DFT results

According to DFT (r2SCAN), monoclinic Ba₂GeSe [C2/m] has a total magnetic moment per atom of 0.0 μB per atom.